DFT results

We ran r2SCAN on Bi2Si3O9 (No. 176) (+1.5% biaxial strain parallel to (10-10)) and found that its lattice constant c is 9.659 Å, its density is 5.439 g/cm³, its mean distance to the nearest neighbour is 1.697 Å, its shortest distance from Bi to its first shell of neighbours is 2.148 Å, its longest distance from Bi to its first shell of neighbours is 2.163 Å and its strain normal to the (10-10) plane is -0.532 %.
When Hg4CdSe4Te (No. 44) is calculated with r2SCAN, the volume is 30.7 Å³/atom.
We ran HSE06 on CdBeSSe (R3m) and found that its calculated band gap is 2.01 eV.
We ran r2SCAN+D3(BJ) on ZrTaSn2S8 (No. 10) (+2.4% biaxial strain parallel to (100)) and found that its longest distance from Ta to its first shell of neighbours is 2.505 Å and its strain normal to the (100) plane is -2.261 %.
When Cu2ZnGeTe4 (No. 40) is calculated with HSE06, the calculated band gap is 0.00 eV.
When Cu9In2Ge (P4/mmm) (+2% biaxial strain in the (110) plane, other dimensions held) is calculated with PBEsol, the calculated band gap is 0.00 eV.
We ran LDA on C6H2Br2N2O (No. 19) (at a pressure of 2 GPa) and found that its calculated band gap is 1.65 eV.
We ran PBEsol+DMFT on TaNb2Mo3 (No. 10) (-1.5% biaxial strain parallel to (001)) and found that its calculated band gap is 0.00 eV.
We ran r2SCAN+SOC on Sc2NO (No. 166) and found that its density of states within about 0.2 eV of the Fermi level is 0.265 states/eV per atom.
When AgAuIn2S4 (P2221) is calculated with PBEsol, the volume is 23.7 Å³/atom.
We ran PET-OMat-S (machine-learned potential) on Pt6AgAu (No. 123) (+1.5% biaxial strain parallel to (001)) and found that its energy relative to the unstrained cell is 2.795 meV/atom and its mean in-plane stress, positive in tension is 1.774 GPa.
When FeIn4 (No. 229) (parallel spin alignment) is calculated with r2SCAN, the net magnetic moment is 0.40 μB/atom.
When B2Al5P7 (No. 160) is calculated with CHGNet 0.3.0 (machine-learned potential), the volume is 17.9 Å³/atom.
When Ti5Ni3 (No. 123) (-1.2% biaxial strain parallel to (001)) is calculated with r2SCAN, the volume is 14.2 Å³/atom.
When VScO3 (No. 194) is calculated with r2SCAN, the largest spin moment on one atom is 1.909 μB and the median energy of the optical transitions is 7.006 eV.
When NbS2 (No. 194) (under uniaxial strain of -1% in the [11-20] direction) is calculated with r2SCAN+D3(BJ), the mean transverse strain is 0.199 %.
When NiSb2Se6 (No. 12) is calculated with r2SCAN (remark: doubtful: it includes the strain energy of another functional's geometry), the formation energy is -0.09 eV/atom.
We ran HSE06 on Nb2Mo5 (C2/m) (-1.5% biaxial strain in the (001) plane) and found that its volume is 15.7 Å³/atom.
We ran MACE-MPA-0 (machine-learned potential) on LaIrSbO6 (P-31m) and found that its shear modulus (Hill average) is 42.86 GPa, its Young's modulus (Hill average) is 114.7 GPa, its highest zone-centre vibration of the computed cell is 613.0 cm⁻¹, its energy relative to the P312 order is 23.01 meV/atom, its Poisson's ratio (Hill average) is 0.338 and its longitudinal speed of sound in a polycrystal is 4.980 km/s.
We ran PBEsol on CuCd2ScTe4 (No. 5) and found that its volume is 31.8 Å³/atom.
We ran HSE06 on MgNiGe2 (No. 63) (remark: without LO-TO splitting) and found that its highest zone-center phonon frequency is 304 cm-1.
When MgNiO2 (No. 47) is calculated with PBEsol+SOC, the largest spin moment on one atom is 1.252 μB and the largest orbital moment on one atom, in size is 0.128 μB.
We ran PET-MAD-S 1.6 (machine-learned potential) on Fr3RbNa2BiAs (No. 156) and found that its bulk modulus is 11 GPa.
We ran r2SCAN on VRu2HfN4 (No. 156) (lattice parameters set to VRu2MoN4 values) and found that its density of states within about 0.2 eV of the Fermi level is 0.460 states/eV per atom.